[LAK on r2SCAN geometries] amorphous InGaZnO4, O atom (neighbours Zn at 1.87 Å (which has 4 O), Ga at 1.89 Å (4 O), In at 2.21 Å (6 O); 2.16 Å from the defect) at an O vacancy holding two H (charge 0; as two H on metals; the missing O was bonded to 1 In and 2 Ga; nearest metals Ga at 2.0 Å, Ga at 2.0 Å, In at 2.4 Å, Zn at 2.9 Å and Zn at 3.0 Å) (remark: such values missed their lab check; a learned potential made the glass): ¹⁷O NMR quadrupolar coupling parameter C_Q = 3.97 MHz, quadrupolar asymmetry = 0.17